Compound	Space group	Method	Remark	Energy of mixing from K2CdGeSe4 and K2CdGeS4 in the I-42m structure [meV/atom]
K2CdGeSe3S	Cm	LDA	doubtful: it includes the strain energy of another functional's geometry	3.610
K<sub>2</sub>CdGeSe<sub>2</sub>S<sub>2</sub>	No. 5	B3LYP	doubtful: it includes the strain energy of another functional's geometry	4.113